{"formula": "gaseous WH5", "case": "name: tungsten pentahydride", "xc": "binary-encounter-Bethe (BEB) theory on G0W0 levels//ωB97X-D3(BJ)", "remark": "not checked against measurements", "total cross section for ionization by electron impact at 70 eV [Å²]": 8.42, "total cross section for ionization by electron impact at 100 eV [Å²]": 7.93, "total cross section for ionization by electron impact at 200 eV [Å²]": 6.05, "total cross section for ionization by electron impact at 500 eV [Å²]": 3.46, "total cross section for ionization by electron impact at 1000 eV [Å²]": 2.07}
{"formula": "gaseous NbCl3", "case": "name: niobium trichloride", "xc": "binary-encounter-Bethe (BEB) theory on G0W0 levels//ωB97X-D3(BJ)", "remark": "not checked against measurements", "total cross section for ionization by electron impact at 70 eV [Å²]": 15.2, "total cross section for ionization by electron impact at 100 eV [Å²]": 14.5, "total cross section for ionization by electron impact at 200 eV [Å²]": 11.2, "total cross section for ionization by electron impact at 500 eV [Å²]": 6.43, "total cross section for ionization by electron impact at 1000 eV [Å²]": 3.86}
{"formula": "gaseous GaCl(NEt2)", "case": "name: chloro(diethylamido)gallium", "xc": "binary-encounter-Bethe (BEB) theory on G0W0 levels//ωB97X-D3(BJ)", "remark": "not checked against measurements", "total cross section for ionization by electron impact at 70 eV [Å²]": 20.8, "total cross section for ionization by electron impact at 100 eV [Å²]": 20.1, "total cross section for ionization by electron impact at 200 eV [Å²]": 16.1, "total cross section for ionization by electron impact at 500 eV [Å²]": 9.60, "total cross section for ionization by electron impact at 1000 eV [Å²]": 5.91}